Computed values

[ωB97M-V//ωB97X-D3(BJ)] gas-phase dissociative ionization e⁻ + SiI(NMe2)3 → Si(NMe2)3⁺ + I + 2 e⁻ (remark: not checked against measurements): 0 K thermochemical limit for the reaction = 8.39 eV
[r2SCAN] glassy InGaZnO₄, O atom (bonded to 2 Ga and 1 Zn; 3.58 Å from the defect) at an O vacancy holding one H (charge +1; as H on metal; the missing O was bonded to 1 In and 2 Ga; nearest metals Ga at 1.9 Å, Ga at 2.1 Å, In at 2.3 Å, Zn at 2.8 Å and Zn at 3.1 Å) (remark: not checked against measurements; a learned potential made the glass; includes a lasting rearrangement of the glass; without the cell's charged background, about 0.2 eV higher per unit of positive charge; with the core hole its sign may differ): initial-state O 1s core-level binding energy shift relative to the O average in the defect-free film = 0.27 eV, initial-state ΔBE(O 1s) vs. the same atom without the defect = 0.06 eV
[scalar-relativistic r²SCAN] free pair of neutral krypton and mercury atoms, lowest-lying electronic state obtained: highest occupied molecular orbital (HOMO) energy at r = 1.4 Å = -3.60 eV, highest occupied molecular orbital (HOMO) energy at r = 1.5 Å = -3.68 eV, highest occupied molecular orbital (HOMO) energy at r = 1.6 Å = -3.80 eV, highest occupied molecular orbital (HOMO) energy at r = 1.8 Å = -4.16 eV, highest occupied molecular orbital (HOMO) energy at r = 2 Å = -4.64 eV, highest occupied molecular orbital (HOMO) energy at r = 2.2 Å = -5.16 eV
[transition-state theory on rev-vdW-DF2//r²SCAN+rVV10] hydroxylated monoclinic ZrO2(-111), with 4.5 bridging OH per nm², reaction O-H* + Ru(EtCp)2 → O-Ru(EtCp)* + EtCpH (Ru(EtCp)2 = bis(ethylcyclopentadienyl)ruthenium) at a full inhibitor layer of butanethiol (bound by BuSH + OH* → C4H9S* + H2O; 3.0 per nm²), less one molecule per cell,, 1.33 nm² cell, gas at 10 Pa (remark: not checked against measurements; from a constrained structure, not a true saddle; with estimated vibrations): Arrhenius E_a of the reaction from the adsorbed state at 250 °C = 2.47 eV, base-10 logarithm of the unimolecular rate constant from the adsorbed state in s⁻¹ at 250 °C = -11.4, decadic logarithm of the reaction probability per incident molecule at 250 °C = -21.4
[PBEsol + Boltzmann transport with a constant mean free path] SnNbS₂ in No. 194, r2SCAN lattice parameters and atomic positions (remark: the same calculation in r2SCAN missed its lab check; the mean Hall coefficient's sign depends on the scattering that is assumed; so anisotropic that a polycrystal's value can lie far from the mean): n_H(295 K) from the magnitude of the mean Hall coefficient = 6.99 ×10²² cm⁻³, Hall mobility at 295 K divided by the mean free path in nm = 0.351 cm²/Vs
[LC-ωPBE-D3(BJ)/SMD//B3LYP-D4] Si-O bond-breaking step in wet etching of SiO₂ (modeled by the Si(OH)₃-OSi(OH)₃ cluster) by liquid water, neat H₂O, associative path, 2 added explicit H₂O (remark: this method missed its lab check): ΔG(separated reactants → reactant complex) at 25 °C = 3.7 kJ/mol, relative Gibbs energy of intermediate 1 (adduct, 25 °C, separated reactants = 0) = 61.2 kJ/mol, G_rel of intermediate 2 (adduct, 25 °C, reference: reactants at infinite separation) = 89.1 kJ/mol, G(TS3, Si-O breaking + H transfer) − G(separated reactants) at 25 °C = 89.4 kJ/mol, Gibbs energy ΔG of the post-reactive complex relative to the reactants at infinite separation (25 °C) = 24.2 kJ/mol
[ωB97X-D3(BJ)] gas-phase reaction Si(CH3)2(N(CH3)2)2 + Si(NH2)(OSiH3)3 → Si(CH3)2(N(CH3)2)(NHSi(OSiH3)3) + HN(CH3)2, second reactant: a molecular model of an amino group on oxide; surface modeled: silicon oxynitride: new Si–N bond length in the first product = 1.73 Å, first-product Mayer bond order for the newly created Si–N bond = 1.07, reaction-centre Si charge in the first product by Hirshfeld partitioning = 0.45 e, r_H–N (new bond in product 2) = 1.01 Å, H–N Mayer bond order in the second product (new bond) = 0.98
[r²SCAN+rVV10] ZB AlN containing 8.33% neodymium (cation basis), fully relaxed, single Al₄₄Nd₄N₄₈ SQS: crystal volume per cation-sublattice site = 22.08 Å3